{"compound": "ordered YSc₁.₅In₀.₅AlN₄", "space_group": "Pm", "method": "r2SCAN", "remark": "doubtful: it includes the strain energy of another functional's geometry", "energy of mixing from YSc2AlN4 and YIn2AlN4 in the R3m structure [meV/atom]": 11.01}